| crystal | symmetry | case | theory | remark | result |
|---|---|---|---|---|---|
| CH2CH* dissociation into CH2* and CH* on Rh(100) | - | - | harmonic transition-state theory on r2SCAN+rVV10//rev-vdW-DF2 | the same calculation in rev-vdW-DF2 missed its lab check on barriers | log10 of the forward rate constant in s⁻¹ (200 °C) 1.5; log10 of the forward rate constant in s⁻¹ (300 °C) 3.6; log10 of the forward rate constant in s⁻¹ (400 °C) 5.0; log10 of the backward rate constant in s⁻¹ (300 °C, per site at unit coverages) -2.3 |
| Mo(110), with half a layer of O in threefold hollows (2×1) | - | C atom (in C13H17HfO; bonded to 3 H and C; 3.0 Å above the adsorbate-free surface's top heavy atom) of reacted Hf(MeCp)2Me(OMe) (split into C13H17HfO (on Mo and O) and CH3 (on Mo)), coverage 0.55 per nm² | RPBE ΔSCF on r2SCAN+rVV10 geometries | its lab check passed, but had no case like this; other products may be lower | core-level C 1s binding energy (from the Fermi level, calibrated to one measured line) 285.16 eV |
| bare CaO(100) surface | - | reaction Ca* + Htfac(g) → Ca(tfac)* + H* (on O) (tfac = trifluoroacetylacetonate) at a top Ca atom (originally bonded to 5 O), periodic surface cell, 1.37 nm² in area | rev-vdW-DF2//r2SCAN+rVV10 | not checked against measurements | reaction energy of the ligand's uptake -2.25 eV |
| 3C-SiC | #216 | Pt_Si center, 3C polytype, charge -1, spin 3/2, about Td symmetry, nucleus: C with 4 Si at 1.88 to 1.89 Å, 3.62 Å from the atom with the most spin, mean of 12 alike | PBEsol on HSE06 geometries | - | isotropic ¹³C hyperfine coupling a 2.00 MHz; axial ¹³C hyperfine coupling b (A∥ = a + 2b) 0.10 MHz; net spin on the atom (in its Voronoi cell) 0.009 electrons |
| C_O near the a-HfO2/a-InGaZnO4 interface | - | 0.9 angstroms inside the InGaZnO4 (amorphous) from interface 1 | HSE06 hybrid DFT | one site in one model; shallow levels aren't counted; includes a wider rearrangement of the stack; its depth differs with its charge | stable charge with the Fermi level at the VBM of amorphous InGaZnO4 6 e; stable charge with the Fermi level at the CBM of amorphous InGaZnO4 4 e |
| bulk crystalline SnF4 | I4/mmm | etch reaction SnF4(s) + 3 HBr(g) → SnFBr3(g) + 3 HF(g) | ωB97M-V//r2SCAN+rVV10 | only r2SCAN+rVV10 has a lab check's verdict | overall reaction energy per atom removed 0.23 eV |
| Co(tmeda)Cl2 adsorbed on Co/Si-terminated CoSi(100) precovered with 20.5 Co per nm² | - | 1.56 nm² cell, tmeda: tetramethylethylenediamine | rev-vdW-DF2 | an adsorbed state may be short-lived; it may split as it lands | shortest bond from adsorbate Co to surface Co 2.37 Å; shortest bond from adsorbate Cl to surface Co 2.27 Å; longest Co-N bond length within the adsorbate 2.21 Å; longest C-N bond length within the adsorbate 1.49 Å; C-C bond length within the adsorbate 1.52 Å; longest Co-Cl bond length within the adsorbate 2.48 Å |
| single N-for-O substitution in an amorphous oxide with cation composition In:Ga:Zn = 5:1:3 | - | mean of the values at the individual sites | HISS | a learned potential made the glass; not checked against measurements, and a related check on crystals missed; a single hole may be bound too weakly | effective correlation energy U 0.13 eV |